When Rh3As13 (space group No. 148) (without spin polarization) is calculated with r2SCAN+rVV10, the crystal density is 6.67 g/cm³ and the E_coh per atom is 3.85 eV per atom. In experiments on LiMnAs (P4/nmm), the density is 4.02 g/cm³ (LiMnP type, measured density). We ran r2SCAN+rVV10 on LiMnAs (space group No. 129) and found that its crystal density is 4.23 g/cm³, its decomposition energy (negative if stable) is -59 meV atom⁻¹ and its E_coh per atom is 3.41 eV per atom.